HSE06 run on rhombohedral Sr3Ir7Cu2 (R-3m, #166), at p = 2.5 GPa (remark: doubtful) finished: DOS within ~0.4 eV of EF = 0.544 states/eV per atom
HSE06+D3 run on BrI (Cmcm) finished: electron band mass = 0.71 m0
PBEsol run on Bi2TeO6 (Aea2), +0.75% biaxial strain in the (001) plane finished: V/N = 13.7 Å^3/atom
r2SCAN run on tetragonal BaSrYVO6 (I-4, #82), fixed BaSrYTaO6 cell (remark: doubtful) finished: directional harmonic mean hole mass ⟨1/mh*⟩⁻¹ = 1.850 m0
BLYP run on trigonal Cs2RuF6 (P-3m1, #164) (remark: without LO-TO splitting) finished: ω_max(Γ) = 537 cm^-1
MACE-MPA-0 (machine-learned potential) run on monoclinic LaLuH2O2S2 (Pm, #6) finished: heat of formation = -2.15 eV/atom
HSE06 run on trigonal KNaPH (P3m1, #156), uniaxially strained by +3% along [11-20] finished: electron band mass = 0.28 m0
PBEsol run on orthorhombic MnFePtCo (Imm2, #44), uniaxially strained by -3.6% along [100] finished: total magnetic moment per atom = 0.00 μB per atom
r2SCAN run on tetragonal V3Pd2Pt (P4/mmm, #123), uniaxially strained by +2.4% along [110] finished: calculated band-gap energy = 0.00 eV
PBEsol run on rhombohedral Ba2TlNbO6 (R-3, #148) finished: calculated Eg^dir = 2.447 eV
WC run on ScAl6GaN8 (P3m1) (remark: doubtful: it includes the strain energy of another functional's geometry) finished: heat of formation = -1.55 eV/atom
r2SCAN run on tetragonal Ti3Ru2Fe (P4/mmm, #123), at p = 3 GPa finished: dilatation ΔV/V = -1.315 %
MS0 run on ScCo2Si2 (I4/mmm) finished: DOS within ~0.4 eV of EF = 0.356 states/eV per atom
r2SCAN run on trigonal RuRh4Ni5 (P3m1, #156), (0001) in-plane biaxial strain of +2.25%, no out-of-plane cell relaxation finished: DOS within ~0.2 eV of EF = 1.342 states/eV per atom, spin polarization ratio near the Fermi energy = -35.21 %, maximum site-projected spin moment = 1.035 μ_B, average in-plane stress (tensile positive) = 10.94 GPa
HSE06+D3(BJ) run on triclinic C9H5F3MoO3 (P1, #1) (remark: doubtful) finished: electron band mass = 8.84 m0
PBEsol run on 15R-SiC (R3m), +0.8% uniaxial strain along [1-100] finished: electron band mass = 0.34 m0 [observed: unstrained SiC (15R, R3m): electron mass = 1 m_e]
PBEsol run on triclinic AgCdSbS4 (P1, #1) (remark: doubtful) finished: directional harmonic mean hole mass ⟨1/mh*⟩⁻¹ = 1.954 m0
PBEsol+D3(BJ) run on trigonal Ga4N2PAs (P3m1, #156), P3m1 ordered phase, 10% dissimilar pairs (remark: doubtful: it includes the strain energy of another functional's geometry) finished: energy difference ΔE with respect to the P3m1 arrangement having 40% dissimilar-atom pairs = -22.28 meV/atom
HSE06 run on triclinic Fe2Si8As3P5 (P1, #1), P1 ordered phase, 42% dissimilar pairs finished: heat of formation = -0.15 eV/atom
PBEsol run on monoclinic Zr2Nb2C3 (C2/m, #12) finished: V/N = 13.5 Å^3/atom
BLYP run on cubic Ag12In3Bi (Im-3m, #229) (remark: doubtful: the k-mesh, or the interpolation on it, may be too coarse) finished: DOS within ~0.4 eV of EF = 0.307 states/eV per atom
SOGGA11 run on tetragonal BaAgSi6 (P4/mmm, #123) finished: DOS within ~0.2 eV of EF = 0.327 states/eV per atom
PET-OMat-S (machine-learned potential) run on cubic Ca3HgO (Pm-3m, #221) finished: modulus of rigidity (Hill average) = 26.39 GPa, modulus of elasticity (Hill average) = 67.19 GPa, stiffness matrix element C11 = 69.64 GPa, stiffness matrix element C12 = 39.27 GPa, stiffness matrix element C44 = 38.19 GPa, Hill-averaged Poisson ratio = 0.273
HSE06 run on monoclinic WPtSe4 (C2/m, #12) finished: calculated band-gap energy = 0.00 eV
PET-OMAD-S (machine-learned potential) run on monoclinic In2HgTe2 (P2_1/m, #11) finished: bulk modulus = 34 GPa
LDA run on AgAu2PSe4 (I-42m) finished: heat of formation = 0.16 eV/atom
PBEsol run on orthorhombic TiRu6Si5 (Cmmm, #65), uniaxially strained by -1% along [010] finished: V/N = 12.5 Å^3/atom
PBEsol run on cubic K2TaBr6 (Fm-3m, #225) finished: heat of formation = -1.41 eV/atom
HSE06 run on tetragonal Rb2SBr4 (I4/mmm, #139) finished: heat of formation = -1.08 eV/atom
MACE-MPA-0 (machine-learned potential) run on orthorhombic As3NbO7 (C222_1, #20) (remark: doubtful: it relaxed to a cell whose proportions differ from the given one's by over 8%) finished: heat of formation = -1.63 eV/atom
WC run on cubic PtAu (Pm-3m, #221) finished: V/N = 16.2 Å^3/atom
PET-OMat-S (machine-learned potential) run on tetragonal Ge3SnSe2Te2 (P4mm, #99), ε = +1.6% along [110], all other strain components zero finished: E(ε) − E(0) = 2.281 meV/atom, σ_uniaxial (tensile > 0) = 1.672 GPa